Q: What does HSE06+D3 give for YOCl (space group P4/nmm)?
A: The calculated energy gap is 6.38 eV.

Task: estimate the PBE result for Er₃Nb₂B₁₀ (space group P6/mmm) (remark: 4f levels left out).
Answer: calculated energy gap 0.00 eV

Task: estimate the HSE06 result for SrC₂O₂N₂ (space group P2₁/c).
Answer: calculated energy gap 3.74 eV

Q: What does HSE06 give for MgZrN₂ (space group I4₁/amd)?
A: The calculated energy gap is 1.61 eV.

Task: estimate the HSE06 result for SiH₂Br₂ (space group P2₁/m).
Answer: calculated energy gap 5.72 eV

Experimentally, Bi2Te2Se (R-3m) has a band gap of 0.3 eV (n-type).
Task: estimate the r2SCAN+D4 result for kawazulite (Bi₂Te₂Se).
Answer: calculated energy gap 0.62 eV

Task: estimate the r2SCAN+U result for NaTlFe₂O₆ (space group P2₁).
Answer: calculated energy gap 0.38 eV

Task: estimate the r2SCAN result for Sr₂La₆O₁₁ (space group C2/m).
Answer: calculated energy gap 3.69 eV

Q: What does r2SCANh give for PbTiO₃ (space group R-3)?
A: The calculated energy gap is 3.14 eV.

Q: What does HSE06 give for Cs2SrSnI6 (space group P4/mmm)?
A: The calculated energy gap is 1.44 eV.

Task: estimate the r2SCAN result for GdRu₆P₄ (space group P-6m2).
Answer: calculated energy gap 0.00 eV

Task: estimate the r2SCAN result for Sr₂CaSnSe₄ (space group Cm).
Answer: calculated energy gap 0.90 eV